a-WNiSi (atomic ratio W:Ni:Si = 58:28:14) by r2SCAN meta-GGA (remark: a learned potential made the glass) → harmonic cV at 500 K 0.191 kJ/(kg K), harmonic cV at 600 K 0.192 kJ/(kg K)
amorphous In68Sn26W6 oxide by r2SCAN+rVV10 (remark: a learned potential made the glass) → mean Born charge of In 3.35 e, mean Born charge of O -2.13 e, mean Born charge of Sn 4.07 e, mean Born charge of W 5.75 e
melt-quenched amorphous Si4N2O5, Na interstitial defect (Na(i)), mean value for the sites sampled by HSE06 hybrid DFT (remark: this method failed its lab check in oxides; a learned potential made the glass; HSE06 spreads holes too much in silica; the carrier often lies away from the defect) → donor level (+/0) above Ev 4.13 eV, donor level (+/0) below Ec 1.32 eV
melt-quenched amorphous Si–Ti–O (28 at.% Si, 5.3 at.% Ti and 66.7 at.% O) by r2SCAN meta-GGA (remark: a learned potential made the glass) → static dielectric constant 4.524
amorphous Si50Mg40Li10 oxide by r2SCAN meta-GGA (remark: a learned potential made the glass) → static dielectric constant 7.087
melt-quenched amorphous Si–B–O–N (32.5 at.% Si, 1.7 at.% B, 62.5 at.% O and 3.3 at.% N) by r2SCAN+rVV10 (remark: a learned potential made the glass; the cells have voids) → dens. 2.27 g/cc
amorphous Ge34Te40Se26 by r2SCAN+rVV10 (remark: a learned potential made the glass) → harmonic cV at 500 K 0.255 kJ/(kg K), harmonic cV at 600 K 0.256 kJ/(kg K)
amorphous As50Se34Te16 by r2SCAN meta-GGA (remark: a learned potential made the glass) → static dielectric constant 13.119
melt-quenched amorphous Ti–Nb–Si–Al–O (12.4 at.% Ti, 9.5 at.% Nb, 5.5 at.% Si, 5.2 at.% Al and 67.4 at.% O) by r2SCAN+rVV10 (remark: a learned potential made the glass; this method failed its lab check; its conductivities tend to be low) → Allen-Feldman thermal conductivity at 600 K 1.14 W m-1 K-1
a-CoHfTa (atomic ratio Co:Hf:Ta = 81:10:9) by r2SCAN meta-GGA (remark: a learned potential made the glass; some cells are partly ordered) → dens. 10.9 g/cc
melt-quenched amorphous Zr–Sr–O (23.4 at.% Zr, 14.9 at.% Sr and 61.7 at.% O) by r2SCAN+rVV10 (remark: a learned potential made the glass; this method failed its lab check; its conductivities tend to be low) → Allen-Feldman thermal conductivity at 600 K 0.890 W m-1 K-1
amorphous Ta2O5, F on O's site, mean over sites by r2SCAN meta-GGA (remark: the same calculation in HSE06 failed its lab check; a learned potential made the glass) → donor level (+/0) above Ev 3.65 eV, acceptor level (0/-) above Ev 3.77 eV, transition level (+/-) above Ev 3.71 eV